r2SCAN+U+rVV10 shifted to the HSE06 gap run on Mn₂PdO₆ [P3̄1m] finished: static index of refraction (electronic only) = 2.62, ion-clamped dielectric constant = 6.87, refractive index at 589 nm = 2.80, long-wavelength birefringence = 0.610, birefringence Δn at 589 nm = 0.722, Abbe number (νd) = 11
r2SCAN shifted to the HSE06 gap run on LiAsTeO₆ [P3̄1c] finished: static index of refraction (electronic only) = 1.84, ion-clamped dielectric constant = 3.40, refractive index at 589 nm = 1.87, long-wavelength birefringence = 0.103, birefringence Δn at 589 nm = 0.108, Abbe number (νd) = 47
r2SCAN+U shifted to the HSE06 gap run on Na₂CuCoF₆ [P2₁/c] finished: static index of refraction (electronic only) = 1.49, ion-clamped dielectric constant = 2.21, refractive index at 589 nm = 1.51, long-wavelength birefringence = 0.034, birefringence Δn at 589 nm = 0.037, Abbe number (νd) = 32
r2SCAN+rVV10 shifted to the HSE06 gap run on Rb₂Sn₂SbP [P3m1] finished: static index of refraction (electronic only) = 3.13, ion-clamped dielectric constant = 9.80, refractive index at 589 nm = 3.88, long-wavelength birefringence = 0.345, birefringence Δn at 589 nm = 1.310, E_onset (direct absorption, α = 1/μm) = 0.74 eV